Simulation summary

According to HSE06 hybrid DFT, Sc$_{3}$PtAu$_{2}$ (P4/mmm) (remark: doubtful) has a density of electronic states g(E) within roughly 0.2 eV on either side of the Fermi level of 0.485 states/eV per atom.
According to DFT (PBEsol), MgTi$_{3}$Ru$_{4}$ (R$\bar{3}$m) (remark: without LO-TO splitting) has a top zone-centre optical mode of 344 cm^-1.